| crystal | space group | case | functional | remark | result |
|---|---|---|---|---|---|
| Bi2 Ca1 Sr2 | Cmc2$_1$ | - | SevenNet-0 (machine-learned potential) | - | formation energy per atom -0.9 eV atom⁻¹ |
| Hf5Ir | C2/m | on the lattice of Ta5Ir | r²SCAN | - | mean NN distance 2.730 Å; mean first-shell distance at the Hf site 2.993 Å |
| Ag2 Au1 Sb4 | C2/m | - | mBEEF | - | density of electronic states g(E) within roughly 0.2 eV on either side of the Fermi level 0.380 states/eV per atom |
| YAgSSe | P21 | at 8 GPa | AM05 | - | average volume per atom 20 Å3/atom |
| Ag2UF8 | I4/mmm | - | GGA-PBEsol | - | bulk elastic modulus 34 GPa |
| As2 Mg1 Sn2 | R$\bar{3}$m | - | AM05 | - | elastic stiffness coefficient c$_{33}$ 71.16 GPa; elastic stiffness coefficient c$_{44}$ 35.37 GPa; Poisson's ratio (Hill) 0.260; longitudinal sound velocity v$_l$ (polycrystalline) 4.035 km s⁻¹; aggregate shear-wave velocity V$_S$ 2.298 km s⁻¹; Debye temperature Θ$_D$ from the average sound velocity 262.9 K |
| BaIrPb | P4/nmm | at 2 GPa | r²SCAN | - | lattice constant a 4.626 Å; lattice constant c 7.905 Å; density ρ 10.54 g/cm³; mean NN distance 2.969 Å; d$_{min}$(Pb–first shell) 2.764 Å; maximum first-shell bond length around lead 2.764 Å |
| Al1 Nb2 O8 V1 | Cm | spins alternating (010) planes | TM | doubtful: it includes the strain energy of another functional's geometry | energy relative to the ferromagnetically initialized configuration 1.86 meV per V atom |
| Ag3 Al4 Cu1 | Pmmm | - | MS1 | - | 589 nm reflectivity 79.14 %; index of refraction at 589 nm 1.372; extinction coefficient k at 589 nm 4.548; index of refraction at 193 nm 0.974; extinction coefficient k at 193 nm 1.702 |
| S2 Ti1 V1 | P$\bar{3}$1m | - | GGA-PBEsol | - | formation energy per atom -1.3 eV atom⁻¹ |
| Nb1 Pd6 Ta1 | P$\bar{6}$m2 | -2% biaxial strain in the (11-20) plane | r²SCAN | - | lattice constant a 5.450 Å; lattice constant c 4.555 Å; density ρ 12.69 g/cm³; mean NN distance 2.711 Å; d$_{min}$(Pd–first shell) 2.707 Å; maximum first-shell bond length around palladium 2.845 Å |
| C1 N1 Zr4 | I$\bar{4}$m2 | - | MACE-MPA-0 (machine-learned potential) | - | Hill shear modulus 73.75 GPa; VRH-averaged elastic modulus E 188.8 GPa; elastic stiffness coefficient c$_{11}$ 257.5 GPa; elastic stiffness coefficient c$_{12}$ 97.79 GPa; elastic stiffness coefficient c$_{13}$ 102.1 GPa; elastic stiffness coefficient c$_{33}$ 184.0 GPa |
| Cu3 Ni1 Pt3 Sn1 | Amm2 | - | r²SCAN | - | density of electronic states g(E) within roughly 0.2 eV on either side of the Fermi level 0.524 states/eV per atom |
| Ga1 In2 N7 Sc4 | I4mm | - | GGA-PBEsol | - | average volume per atom 11 Å3/atom |
| Mn5Te4 | I4/m | - | MACE-MPA-0 (machine-learned potential) | - | average volume per atom 20 Å3/atom |
| Ni1 Ru5 W2 | Amm2 | +1% biaxial strain in the (001) plane | PET-MAD-S 1.6 (machine-learned potential) | - | E$_{strain}$ 3.922 meV/atom; direction-averaged in-plane stress σ$_{ip}$ (positive for tension) 4.567 GPa |
| Fe1 Mn1 Ni3 | Imm2 | - | PET-OMat-S (machine-learned potential) | - | formation energy per atom 0.0 eV atom⁻¹ |
| Al1 Mg2 Zn1 | P4mm | - | HSE | - | calculated energy gap 0.0 eV |
| Hg1 Na2 S2 Sn1 Te2 | Fmm2 | +1.5% uniaxial strain along [001] | HSE | - | calculated energy gap 0.7 eV |
| Ga3 Ir2 Mg2 | C2/m | - | GGA-PBEsol | - | formation energy per atom -0.4 eV atom⁻¹ |
| Ni1 Pt1 W2 | I4/mmm | - | GGA-PBEsol | - | formation energy per atom -0.1 eV atom⁻¹ |
| Ge6 Si5 Sn1 | C222 | - | HSE | - | calculated energy gap 1.0 eV |
| Ir3 O8 Ru1 | Immm | - | r2SCAN+rVV10 | - | average volume per atom 10 Å3/atom |
| As2 Hf6 Ti1 Zr1 | P4/mmm | - | r²SCAN | - | density of electronic states g(E) within roughly 0.2 eV on either side of the Fermi level 0.801 states/eV per atom |
| Ti2Ni4ZnAl | P-3m1 | - | HSE | - | lowest zone-centre optic mode frequency (negative when imaginary) 89.88 cm^-1 |
| Al4 As6 B1 In1 | Cm | - | HSE | - | calculated direct band gap 0.967 eV; optical transition energy (median) 5.096 eV |
| InGa3Sb3As | R3m | - | PET-OMAD-S (machine-learned potential) | - | elastic stiffness coefficient c$_{44}$ 22.50 GPa; Poisson's ratio (Hill) 0.276; hardness (Vickers, empirical estimate) 3.912 GPa; longitudinal sound velocity v$_l$ (polycrystalline) 3.876 km s⁻¹; aggregate shear-wave velocity V$_S$ 2.155 km s⁻¹; Debye temperature Θ$_D$ from the average sound velocity 234.1 K |
| Fe5Sn | P4/mmm | - | r2SCAN+rVV10 | - | net spin moment 2.2 μB/atom |
| Ag5 Cl1 Te2 | C2/m | - | GW (G₀W₀@HSE06) | - | calculated energy gap 2.4 eV |
| Ru1 V1 | Imma | - | PET-OMat-S (machine-learned potential) | - | Hill shear modulus 100.3 GPa; VRH-averaged elastic modulus E 263.2 GPa; total energy with respect to the CsCl structure type 7.46 meV/atom; Poisson's ratio (Hill) 0.313; longitudinal sound velocity v$_l$ (polycrystalline) 6.285 km s⁻¹; aggregate shear-wave velocity V$_S$ 3.282 km s⁻¹ |
| Hg2 Mg1 Se3 | P$\bar{3}$m1 | - | GGA-PBEsol | - | density of electronic states g(E) within roughly 0.2 eV on either side of the Fermi level 0.436 states/eV per atom |
| P1 S4 Sr1 | P$\bar{1}$ | - | TASK | - | directionally averaged hole effective mass (harmonic mean) 0.808 m0 |